Calculated properties

triclinic CsLiCdO2 (010) (P-1), 16.9 Å film by HSEsol => calculated electronic band gap 2.61 eV
tetragonal WPt12Al3 (P4/mmm), Hg-for-Al substitution (Hg_{Al}) (site 1 of 2), 1 in 6 by PBEsol => substitution energy E_sub 3.10 eV
monoclinic BaCu2Ga5 (C2/m) by MGGAC => DOS within ~0.4 eV of EF 0.290 states/eV per atom
orthorhombic Cs2LiPO4 (Cmc2_1), neutral missing Cs atom (V_{Cs}) (7-fold site), 32-atom cell, from the pure elements by r2SCAN+rVV10 (remark: doubtful: it includes the strain energy of another functional's geometry) => formation enthalpy 4.91 eV